compound	symmetry	theory	cell volume per atom [Å^3/atom]
tetragonal CaPt₃Si	#107	mBEEF	17.4